DFT results

monoclinic hafnia (space group P21/c, #14), Si-Si pair (Si(Hf)–Si(Hf)), charge -1, spin 1/2, about C1 symmetry, nucleus: O with 1 Si at 1.70 Å and 2 Hf at 2.11 to 2.15 Å, 1.7 Å from the atom with the most spin / HSE06 hybrid DFT (remark: this charge is never the stable one) / l = 1 component of the spin population in the atom's PAW sphere: 0.036 electrons
anatase TiO2 (space group I41/amd), Co on Ti's site, charge -1, spin 2, about Cs symmetry, nucleus: O with 2 Ti at 1.87 to 1.88 Å and 1 Co at 2.09 Å, 2.09 Å from the atom with the most spin / DD-PBE0 on HSE06 geometries / isotropic part of the ¹⁷O hyperfine tensor: -11.4 MHz / anisotropic part b of the ¹⁷O hyperfine interaction (A∥ = a_iso + 2b): -4.03 MHz / eQV_zz/h at the ¹⁷O nucleus: 1.77 MHz / Voronoi spin population of the atom: 0.095 electrons
bare ruthenium (0001) substrate, band of the Ru-C stretch of CH bonded to two C and Ru (one mode per cell) at the reacting site after the step RuCp2 → C10H9Ru* + H* (RuCp2 dissociates at a C-H bond of a ring), 1.0 nm² cell / DFT (PBEsol) (remark: such values missed their lab check in r2SCAN+rVV10; the product may have lower forms) / ω_harm: 386 cm^-1
borophosphosilicate glass with three B and two P to 14 Si (modelled as Si28B6P4O75), reaction P=O + H2 → P(H)-OH of one molecule with one P=O bond, at one 1.46 Å bond picked as typical, with the attacked P bonded to 4 O, and the double bond's O to 1 P / transition-state theory on r2SCAN+rVV10 (remark: not checked against measurements; the glass is a bond-switching model; no tunnelling or back reaction) / common logarithm of the preexponential factor A in s⁻¹ (T = 25 °C, zero-point contribution included): 11.0 / intrinsic rate constant at 400 °C with the molecule in place at the bond (log10 of the value in s⁻¹): -5.8 / log10 per-bond rate (s⁻¹, equilibrated with 1 bar of gas, 400 °C): -9.8 / common logarithm of the preexponential factor A in s⁻¹ (T = 400 °C, zero-point contribution included): 10.8 / intrinsic rate constant at 900 °C with the molecule in place at the bond (log10 of the value in s⁻¹): 1.1 / log10 per-bond rate (s⁻¹, equilibrated with 1 bar of gas, 900 °C): -2.9
bare Cu(100), surface Cu atom (bonded to 8 Cu, and to N of the adsorbate; 0.2 Å above the adsorbate-free surface's top heavy atom; one of 3 alike) beside reacted Sn(NMe2)4 (split into C6H18N3Sn (on Cu) and C2H6N (on Cu)), coverage 0.99 per nm² / r2SCAN+rVV10 (remark: other products may be lower) / lower end of the Cu–Cu bond-length range: 2.52 Å / d_max(Cu–Cu): 2.64 Å / surface–adsorbate Cu–N bond length: 2.04 Å
ZrO2 in the tetragonal P42/nmc phase, clamped to the polar phase's (011) plane at -3% biaxial strain, in its own lowest orientation / r2SCAN+rVV10 (remark: this method missed its lab check) / ΔE relative to the polar Pca2_1 film: -18.8 meV per formula unit
Ge (Fd-3m) with O on 1.56% of the Ge sites (6.8×10²⁰ cm⁻³), periodic array of neutral dopants, at the undoped r2SCAN lattice, site symmetry mm2, no spin-orbit coupling, conduction band edge taken at L / HSE06 on r2SCAN geometries (remark: not checked against measurements; another form is close in energy, and other methods may prefer it) / shift of the valence band maximum on doping, referenced to the host atomic cores: -0.132 eV / Bloch character retained by the valence band edge: 75 % / O character at the top of the valence band: 1.2 % / doping-induced conduction band edge shift (aligned at the host cores): 0.056 eV / Bloch character retained by the conduction band edge: 81 % / atom-projected weight of O at the conduction band edge E_C: 0.3 %
Ir at the Cu(111)/β-Si3N4(0001) coincidence interface, one solute atom per 0.50 nm², matched at 9:1 surface cells, rotated by 0°, Si3N4 strained by -0.3% and -0.3% / RPBE (remark: not checked against measurements; an idealized interface, with no sites tried inside the Si3N4) / ΔE_seg for the most stable segregation site, bulk Cu substitutional reference (negative = attractive): -0.32 eV